DFT results

compound, space group, method, atomic volume [Å³ per atom]
Rb2PbRhCl8, No. 2, r²SCAN+rVV10, 31